Calculated properties

rhombohedral Al1 N2 Y1 in R-3m, under an applied pressure of 12 GPa
functional: GGA-PBEsol
volume per atom: 10.7 Å^3/atom